Calculated properties

Compound; Symmetry; Case; Method; Result
hexagonal Ni₃Zn; P6₃/mmc; -; DFT-r2SCAN; formation enthalpy -0.10 eV per atom
cubic MgMo₂O₄; Fd3̄m; gap: HSE06, wavelength: 589, thickness: 500; r²SCAN+U with independent particles and HSE06's gap, where absorption reaches 1 per μm; photon energy at α = 1 × 10⁴ cm⁻¹ 3.00 eV